K$_{10}$O$_{3}$Br$_{4}$ (I4/mmm) by r2SCAN+SOC -> spin-orbit-induced spin splitting in the valence band 0.00 meV, coefficient α of the SOC-induced valence-band spin splitting 0.00 eV Å, conduction band spin-splitting energy 0.00 meV, SOC-induced spin-splitting parameter α (conduction band) 0.00 eV Å